crystal	space group	case	method	remark	result
Ag2Cu2EuGe4Sr	C222	-	rev-vdW-DF2+U	doubtful: it includes the strain energy of another functional's geometry	SrAgCuGe2–EuAgCuGe2 mixing energy (I-4m2 endmembers as reference) -0.872 meV atom⁻¹
NbRh2Pt	P4/mmm	-	vdW-DF3-opt2	-	electronic DOS in a window of about ±0.4 eV centered on the Fermi energy 0.591 states/eV per atom
CuPbAsO4	P-1	neutral O vacancy (site 1 of 4), 28-atom cell	HSE12	-	theoretical widest band gap in the vicinity of the Fermi level 3.525 eV; theoretical gap between the highest occupied and lowest unoccupied levels 3.525 eV
AsHRb2Zn	P21/m	(100) surface, 13.4 Å film	DFT (PBEsol)	-	valence band maximum below the vacuum level 2.39 eV
magnesium lanthanum copper silicide MgLaCu2Si2	C2/m	neutral La vacancy, 24-atom cell	r2SCAN meta-GGA	-	electronic DOS in a window of about ±0.4 eV centered on the Fermi energy 0.357 states/eV per atom
ordered NbAs0.5P0.5	Pc	-	HISS	doubtful: the k-points may have missed a band edge, or a crossing of bands	theoretical widest band gap in the vicinity of the Fermi level 0.448 eV; theoretical gap between the highest occupied and lowest unoccupied levels 0.448 eV
Zn4Ga5Al2 intermetallic	C2/m	(100) surface, 10.4 Å film	PET-OMat-S (machine-learned potential)	-	surface energy γ 0.43 J m⁻²
titanium vanadium germanide TiVGe	P4/nmm	(100) surface, 10.6 Å film	r2SCAN meta-GGA	-	surface energy γ 2.54 J m⁻²
ordered Sn0.25Si0.75	Cm	-	r2SCAN meta-GGA	-	lattice constant a 8.068 Å; length of lattice vector b 13.28 Å; unit-cell parameter c 4.031 Å
ClCsHORb	Cm	-	r2SCAN meta-GGA	-	shortest interatomic distance d_min 0.963 Å
TaS2	R-3m	Ge substituting for S (site 1 of 2), 25% Ge	r2SCAN+rVV10+SOC	-	electronic DOS in a window of about ±0.4 eV centered on the Fermi energy 0.469 states/eV per atom
Ta6W5Mo intermetallic	Immm	neutral Ta vacancy (next to 2 Mo and 6 W), 24-atom cell	OFR2	-	electronic DOS in a window of about ±0.4 eV centered on the Fermi energy 0.846 states/eV per atom